When SiF2 on amorphous SiO2 with 4.1 OH/nm² (not dissociated, surface concentration 0.69E14 cm-2) is calculated with HSE06-D3//r2SCAN+rVV10 (remark: the same calculation in r2SCAN+rVV10 missed its lab check; one small patch, and a learned potential made the glass; the surface is metastable, as it has a lower form; at best metastable, as a reacted form is lower in r2SCAN+rVV10), the E_ads (negative for stable adsorption) is -0.81 eV.
When Si(OEt)4 adsorbed on Si(100)-(2×1), with one NH2 and one H on each dimer, and every NH2 on the same side of the row (not dissociated, surface concentration 0.85E14 cm-2) is calculated with HSE06-D3//r2SCAN+rVV10 (remark: not checked against measurements), the E_ads (negative for stable adsorption) is -0.82 eV.